Calculated properties

At the vdW-DF3-opt1 level, Sn<sub>2</sub>GeTe<sub>6</sub> in P-3m1 shows a heat of formation of -0.09 eV/atom.

At the GGA-PBEsol level, AgSi2AsP2 in Cc shows a heat of formation of -0.08 eV/atom.

At the GGA-PBEsol level, YAl<sub>2</sub>Hf<sub>3</sub>C<sub>5</sub>N in P1 shows a heat of formation of -0.46 eV/atom.

At the GGA-PBEsol level, SnAu<sub>2</sub>SbBi<sub>2</sub> in Cm shows a heat of formation of -0.05 eV/atom.

At the PET-OMAD-S (machine-learned potential) level, Cu<sub>2</sub>ZnHfS<sub>4</sub> in P-42m shows a heat of formation of -0.81 eV/atom.

At the DFT-LDA level, W<sub>2</sub>MoS<sub>4</sub>Te<sub>2</sub> in P3m1 (remark: doubtful: it includes the strain energy of another functional's geometry) shows a heat of formation of -0.71 eV/atom.

According to r²SCAN, MgZn5SeTe5 in P3m1 has a heat of formation of -0.71 eV/atom.

According to r²SCAN, In<sub>3</sub>GaAl<sub>3</sub>P<sub>7</sub> in R3m has a heat of formation of -0.52 eV/atom.

According to GGA-PBEsol, K<sub>2</sub>NaHfOF<sub>5</sub> in I4mm has a heat of formation of -3.16 eV/atom.

According to r²SCAN, SrMg<sub>2</sub>Li<sub>6</sub> in Immm has a heat of formation of 0.06 eV/atom.

According to GGA-PBEsol, Mg<sub>2</sub>ScWO<sub>6</sub> in R3 (R3 order with 12% unlike pairs) has a heat of formation of -2.57 eV/atom.

At the mBEEF level, LaAuOS in Cmme (remark: doubtful: it includes the strain energy of another functional's geometry) shows a heat of formation of -2.21 eV/atom.

At the r²SCAN level, W<sub>2</sub>Ru<sub>2</sub>Cu<sub>3</sub>Ni in Cm shows a heat of formation of 0.22 eV/atom.

According to r²SCAN, Al2Ti2O7 in C2/m has a heat of formation of -3.21 eV/atom.

According to HSE, CoPt<sub>5</sub> in Amm2 (remark: doubtful: it includes the strain energy of another functional's geometry) has a heat of formation of -0.19 eV/atom.

According to r2SCAN+rVV10, GeSiC in P-3m1 has a heat of formation of 0.14 eV/atom.

According to DFT-LDA, C<sub>26</sub>H<sub>26</sub>Br<sub>2</sub>N<sub>2</sub>S<sub>3</sub> in P-1 (remark: doubtful: it includes the strain energy of another functional's geometry) has a heat of formation of -0.06 eV/atom.

According to HSE, K4AuI2Cl in Imma has a heat of formation of -1.39 eV/atom.

According to GGA-PBEsol, CdSiCl<sub>6</sub> in R-3 has a heat of formation of -1.04 eV/atom.

According to MS-PBEl, NbCo in Pnma (remark: doubtful: it includes the strain energy of another functional's geometry) has a heat of formation of -0.06 eV/atom.

According to RPA@r2SCAN, Sc<sub>2</sub>CI<sub>2</sub> in P-3m1 has a heat of formation of -1.20 eV/atom.

According to PET-OMat-S (machine-learned potential), Ba<sub>3</sub>NbFe<sub>2</sub>S<sub>9</sub> in P-3m1 has a heat of formation of -1.06 eV/atom.

According to RPA@r2SCAN, HfMo<sub>2</sub>N<sub>2</sub> in Immm has a heat of formation of -0.67 eV/atom.

At the r2SCAN+rVV10 level, Hf3Mn2Pd in P4/mmm (remark: doubtful: it includes the strain energy of another functional's geometry) shows a heat of formation of -0.31 eV/atom.

At the DFT-LDA level, Cd<sub>2</sub>SnMgO<sub>4</sub> in Imm2 (remark: doubtful: it relaxed to a cell whose proportions differ from the given one's by over 8%) shows a heat of formation of -1.49 eV/atom.

At the r²SCAN level, Co2PdCu2 in C2/m (remark: doubtful: it includes the strain energy of another functional's geometry) shows a heat of formation of 0.08 eV/atom.

At the HSE06+D3(BJ) level, Pt<sub>3</sub>PdS<sub>8</sub> in R-3m (remark: doubtful: it includes the strain energy of another functional's geometry) shows a heat of formation of -0.43 eV/atom.

At the GGA-PBEsol level, ordered Mg<sub>0.2</sub>Zn<sub>0.4</sub>Hg<sub>0.4</sub>Te in Cm shows a heat of formation of -0.37 eV/atom.

According to MS0, UMn<sub>2</sub>Ge<sub>2</sub> in I4/mmm (remark: doubtful: it includes the strain energy of another functional's geometry) has a heat of formation of -0.13 eV/atom.

According to r²SCAN, CsAgBr<sub>2</sub>I in I4/mmm has a heat of formation of -1.13 eV/atom.

According to GGA-PBEsol, Ba2MgB2O6 in R-3m has a heat of formation of -2.85 eV/atom.

According to GGA-PBEsol, In2Al10AsP7Sb4 in Cm has a heat of formation of -0.28 eV/atom.